r2SCAN+rVV10 with HSE06 band edges run on SiO2(100) (P4_12_12)/PbS(100) (Fm-3m) heterojunction (remark: this method missed its lab check) finished: conduction band discontinuity ΔEc (positive if higher in SiO2) = 2.97 eV
r2SCAN + spin-orbit coupling run on monoclinic Fe2Pd6Au (C2/m, no. 12) finished: anisotropy constant K = 0.19 MJ/m³, MAE = 0.077 meV per magnetic atom, magnetic anisotropy field HK = 0.63 T
HSE06 run on triclinic Mn(SO4)2 (P-1, no. 2) finished: calculated energy band gap = 2.59 eV
r2SCAN run on monoclinic CuAu2Zn6 (C2/m, no. 12) finished: modulus of the gold nuclear quadrupole coupling e²Qq/h = 43.8 MHz, max. NQR freq. (Au) = 22.2 MHz
r2SCAN+rVV10 run on orthorhombic ordered In0.2Al0.8Sb (Imm2, no. 44) finished: root-mean-square displacement of antimony atoms along a at 298 K = 0.104 Å, root mean square displacement (RMSD) of Sb along the crystallographic b axis at 298 K = 0.100 Å, square root of the c-axis mean-square displacement (MSD) of Sb at 298 K = 0.104 Å
r2SCAN + spin-orbit coupling run on MnAl2 (C2/c) finished: anisotropy constant K = 0.023 MJ/m³, MAE = 0.0060 meV per magnetic atom
r2SCAN+rVV10 run on triclinic NaHgBr3 (P-1, no. 2) finished: EFG tensor eigenvalue Vzz for Hg = -31.5 ×10²¹ V/m², EFG asymmetry parameter η at the Hg site = 0.49
r2SCAN run on LiNiIrF6 (P42nm), 193Ir Mössbauer spectrum finished: iridium quadrupole splitting Δ = 1.09 mm/s, EFG tensor eigenvalue Vzz for Ir = 6.70 ×10²¹ V/m², EFG asymmetry parameter η at the Ir site = 0.59
r2SCAN + spin-orbit coupling run on tetragonal Sc4MnPt5 (P4/mmm, no. 123) finished: orbital contribution to the Mn magnetic moment with spins oriented along the c axis = 0.008 μ_B, mL(Mn) with spins along the a direction = 0.013 μ_B
r2SCAN + spin-orbit coupling run on cubic Ba2MgUO6 (Fm-3m, no. 225), electrons in the conduction band (remark: The undoped crystal's own electrons and holes change the coefficient by 10 μV/K or more up to 10¹⁸ per cm³ at 900 K, and the second set's often at heavier doping and lower temperature too. Those values hang on the gap, and on giving electrons and holes the same relaxation time. r2SCAN usually makes a gap too narrow. HSE06 gives these bands a gap of 3.63 eV; The electrons are so heavy that they may hop rather than move in bands, which the calculation assumes) finished: Seebeck coefficient at 900 K and a carrier concentration of 1e+18 cm⁻³ = -541 μV/K, Seebeck coefficient at 900 K and a carrier concentration of 1e+21 cm⁻³ = -218 μV/K
r2SCAN run on monoclinic Sc8Ni2Au (C2/m, no. 12), Mössbauer hyperfine parameters of 197Au finished: gold quadrupole splitting Δ = -2.53 mm/s, EFG tensor eigenvalue Vzz for Au = -22.6 ×10²¹ V/m², EFG asymmetry parameter η at the Au site = 0.59
r2SCAN + spin-orbit coupling run on rhombohedral Ti3VFe8 (R3m, no. 160) finished: anisotropy constant K = 0.20 MJ/m³, MAE = 0.022 meV per magnetic atom, magnetic anisotropy field HK = 0.53 T, magnetic hardness parameter κ = 0.53, upper bound on (BH)_max = 173 kJ/m³
HSE06 + spin-orbit coupling run on trigonal Ag3Co(CN)6 (P-31m, no. 162), electrons in the conduction band finished: Seebeck coefficient at 600 K and a carrier concentration of 1e+18 cm⁻³ = -725 μV/K, Seebeck coefficient at 600 K and a carrier concentration of 1e+19 cm⁻³ = -527 μV/K, Seebeck coefficient at 600 K and a carrier concentration of 1e+20 cm⁻³ = -335 μV/K, Seebeck coefficient at 600 K and a carrier concentration of 1e+21 cm⁻³ = -167 μV/K
r2SCAN run on trigonal VNi2P2 (P-3m1, no. 164) finished: mean spins by Hirshfeld partitioning (V) = 1.23 μB
r2SCAN run on hexagonal Ba3AuIn3Ge2 (P-62m, no. 189) finished: modulus of the gold nuclear quadrupole coupling e²Qq/h = 67.3 MHz, max. NQR freq. (Au) = 33.6 MHz
r2SCAN+rVV10 shifted to the HSE06 gap run on monoclinic C4H12I5N (C2/c, no. 15) finished: coefficient of direct absorption for 589 nm light = 24 per μm